compound	symmetry	functional	result
magnesium indium sulfide (MgIn2S4)	I-42m	r2SCAN+rVV10	average vibrational frequency of the magnesium atoms 261 1/cm; average vibrational frequency of the indium atoms 126 1/cm; average vibrational frequency of the sulfur atoms 245 1/cm
mercury phosphide (HgP2)	P63/mmc	r2SCAN+rVV10	average vibrational frequency of the mercury atoms 36 1/cm; average vibrational frequency of the phosphorus atoms 285 1/cm